PBEsol ΔSCF on r²SCAN+rVV10 geometries predicts that a Ge atom (in GeH3; bonded to 3 H, and to 3 Cu of the surface) of the adsorbed product of the step GeH4 → GeH3* + H* on bare Cu(111) surface (coverage = 1.14/nm2) (remark: not checked against measurements; a 3p hole stands in for the 3d one; the product may have lower forms) has an EB(Ge 3d5/2) + Φ(adsorbate-free surface) − EB(Ge 3d5/2 of Ge bonded to 4 H in gas-phase GeH4) of -2.57 eV.